TeSe2 (space group C2, monoclinic), (010) plane strained biaxially by -1.5%
functional: LDA
remark: doubtful: it relaxed to a cell whose proportions differ from the given one's by over 8%
mean atomic volume: 25.0 Å³/atom

Zr3N4 (space group R-3m, rhombohedral), (0001) plane strained biaxially by +1.6%
functional: PET-OMAD-S (machine-learned potential)
strain energy: 8.774 meV atom⁻¹
average in-plane normal stress (+ tensile, − compressive): 6.946 GPa

TaMoZnPt (space group Pmmm, orthorhombic)
functional: optB88-vdW
density of states within about 0.2 eV of the Fermi energy: 0.777 states/eV per atom
average Fermi velocity: 3.847 10⁵ m/s

ScPd2Cu (space group P4/mmm, tetragonal)
functional: LDA
density of states within about 0.2 eV of the Fermi energy: 0.378 states/eV per atom
average Fermi velocity: 2.416 10⁵ m/s

Al3NPAs (space group Imm2, orthorhombic), -1% uniaxial deformation along [010]
functional: LAK
calculated E_g (direct): 1.001 eV

GeVAsO6 (space group P312, trigonal)
functional: r²SCAN
frequency of the lowest Γ-point optical mode (negative values denote imaginary frequencies): -195.3 cm^-1

AgBiF4 (space group P4/mmm, tetragonal)
functional: LDA
ΔE_f: -2.06 eV atom⁻¹

BaSrCdSb2 (space group Cm, monoclinic)
functional: rMGGAC
reciprocal of the direction-averaged inverse hole effective mass: 0.347 m₀

V2AuCu (space group P4/mmm)
functional: r²SCAN
ΔE_f: 0.10 eV atom⁻¹

LaSc2F3At6 (space group Cm, monoclinic), keeping the LaY2F3At6 lattice
functional: rVV10
calculated band-gap energy: 1.42 eV

BaInAlTe4 (space group P4/nbm, tetragonal)
functional: PBEsol
reciprocal of the direction-averaged inverse hole effective mass: 0.735 m₀
Hill-averaged shear modulus G_H: 12.46 GPa
Hill Young's modulus E_H: 31.63 GPa
c11: 36.64 GPa
c12: 14.43 GPa
c13: 13.09 GPa

CaV2O6 (space group C2/m, monoclinic), (001) biaxial strain, ε_∥ = -4.5%, ε_⊥ = 0
functional: r²SCAN
ε(0): 9.8
measured: unstrained CaV2O6 (C2/m): static permittivity = 10.2 (ceramic, microwave frequency)